We ran r2SCAN+rVV10 on the (101) surface of Ti2Co2Cu (space group P4/mbm) (10.5 Å film) and found that its calculated energy gap is 0.00 eV.
In experiments on AgAlSe4Sn (tetragonal), the band gap is 1.85 eV. We ran DFT-HSE06 on AgAlSe4Sn (space group Imma, no. 74) and found that its calculated energy gap is 0.68 eV.
When CaCdHP(11-20) (space group P63mc, no. 186) (film 8.4 angstroms in thickness) is calculated with HISS, the calculated energy gap is 2.59 eV.
We ran DFT-r2SCAN on Hf5NbRh4(110) (space group P4/mmm, no. 123) (film 7.0 angstroms in thickness) and found that its calculated energy gap is 0.00 eV.
When a 2D form of InSiTe3 (space group P-31m, no. 162) (1L nanosheet) is calculated with DFT (LDA), the calculated energy gap is 0.78 eV.
When Ag2CdSiTe4(100) (space group I-42m, no. 121) (film 6.3 angstroms in thickness) is calculated with DFT-r2SCAN, the calculated energy gap is 1.77 eV.
We ran DFT-PBEsol on a (111)-oriented film of Ag3In8Zn (slab thickness of about 11 Å) and found that its calculated energy gap is 0.00 eV.
When As5BGa2In2(11-20) (space group R3m, no. 160) (film 6.0 angstroms in thickness) is calculated with DFT-HSE06, the calculated energy gap is 0.67 eV.
We ran DFT-HSE06 on Sn3Si3C2 (space group Pmm2) and found that its calculated energy gap is 0.00 eV.
When a 2D form of F2OPt (space group Pca21, no. 29) (1L nanosheet) is calculated with r2SCAN+D3(BJ), the calculated energy gap is 1.07 eV.
When AlGaGe2Mn2 (space group Imma, no. 74) is calculated with PBEsol+SOC, the calculated energy gap is 0.00 eV.
When Ge3Zr(001) (space group Cmcm, no. 63) (film 7.6 angstroms in thickness) is calculated with DFT-HSE06, the calculated energy gap is 0.00 eV.